First-principles data

- restructured a-InGaZnO4 with OH groups after adsorption of 5.2 HCl molecules per nm², surface area of 1.16 nm² per cell: r²SCAN+rVV10 (remark: a rebuilt layer, which a real surface needn't reach; one patch of a glass that a learned potential made) mean atoms-in-molecules (AIM) Bader charge after the modification for surface Ga having 1 added Cl in its coordination shell 1.90 e, mean interatomic distance, prior to modification, along the Ga–O back bonds that stay intact, for surface Ga binding 1 added Cl 1.843 Å, mean bond distance from surface Ga carrying 1 added Cl to its back-bonded O neighbors, intact bonds, after modification 1.859 Å